Calculated properties

The initial uptake of MoCl5 after the inhibitor aniline (100 Pa; a full layer wherever it stays) on bare Mo(110) against SiOCH (modelled by methylated amorphous SiO2 with 2.8 Si-CH3 and 1.4 OH per nm²) (precursor at 10 Pa) was studied in transition-state theory on rev-vdW-DF2//r2SCAN+rVV10 (no better than guessing on published processes) (remark: this method missed its lab check on sticking probabilities; first steps on ideal surfaces, not a film's selectivity; one patch of a glass that a learned potential made; the slab may have a lower form; this approach missed its lab check on selectivity; uptake on SiOCH is rough), where its log10 of the uptake rate on Mo(110) over that on SiOCH (400 °C) equals 1.0 and its log10 of the uptake rate on Mo(110) over that on SiOCH (550 °C) equals 0.8.